Simulation summary

When one palladium atom incorporated on the zirconium sublattice of ZrSi$_2$ at 4.3 Å below the silicon-terminated (021) face (axes c < a < b) is calculated with r2SCAN+rVV10 on rescaled rev-vdW-DF2 geometries (remark: the same calculation in rev-vdW-DF2 missed its lab check on pure metals), the energy to replace one zirconium atom with palladium using the elemental solids as reservoirs is 3.32 eV and the seg. energy (ref. like site at depth 4.6 Å, negative favors this site) is 0.18 eV.